When an isolated Li⁰–O⁰ atom pair (zero of energy at infinitely separated atoms, lowest electronic state obtained) is calculated with scalar-relativistic CCSD(T) (remark: not checked against measurements), the interaction energy ΔE_int at 0.6 Å is 40.40 eV, the interaction energy ΔE_int at 0.7 Å is 26.90 eV, the interaction energy ΔE_int at 0.8 Å is 16.99 eV, the interaction energy ΔE_int at 0.9 Å is 9.259 eV, the interaction energy ΔE_int at 1 Å is 4.103 eV and the interaction energy ΔE_int at 1.1 Å is 0.836 eV.